GeNiPt2 (space group Pmn2_1, no. 31) was studied in PET-OMat-S (machine-learned potential), where its lowest optical phonon at the zone centre (negative if imaginary) equals 59.64 cm⁻¹. Within DFT (PBE), AuLiO (space group Fddd, no. 70) is found to have a lowest optical phonon at the zone centre (negative if imaginary) of -162.3 cm⁻¹. HgS2Se2Zn3 (space group P3m1, no. 156) was studied in vdW-DF2, where its energy of formation equals -0.78 eV/atom. Ge2HfNbSi2 (space group C2, no. 5) was studied in WC, where its density of states within about 0.2 eV of the Fermi level equals 0.288 states/eV per atom. Within optB86b-vdW, cubic LiO3W (space group Pm-3m, no. 221) is found to have a volume of 11.7 Å³/atom. MoS4W (space group C2/m, no. 12) (+1% (100) biaxial strain) was studied in GFN1-xTB (tight binding), where its mean electron mass equals 0.76 m_e. Within DFT (PBEsol), BaNiSTe (space group Pmm2, no. 25) is found to have a density of 5.953 g/cm³, a mean distance to the nearest neighbour of 2.613 Å, a lattice constant b of 4.657 Å, a lattice constant c of 9.379 Å and a mean distance from the Ni site to its first shell of neighbours of 2.426 Å. STeZn2 (space group R3m, no. 160) was studied in Stillinger-Weber (force field) (remark: without LO-TO splitting), where its top optical phonon equals 419 cm-1. CuFe (space group P-6m2, no. 187) was studied in EAM (force field), where its volume equals 11.9 Å³/atom. Within DFT (PBE), a two-dimensional (2D) nanosheet of Al2BN3 (both in-plane lattice constants changed by -1%) is found to have an electron affinity of 2.03 eV. Ge (space group Ia-3) (at 1 GPa) was studied in DFT (PBEsol) (remark: without LO-TO splitting), where its top optical phonon equals 260 cm-1. In experiments on Ge (diamond, Fd-3m) at ambient pressure, the highest zone-centre phonon is 300.6 cm⁻¹ (Raman). CaO6PbTiZr (space group Pm, no. 6) was studied in SCAN (remark: doubtful), where its mean electron mass equals 1.08 m_e.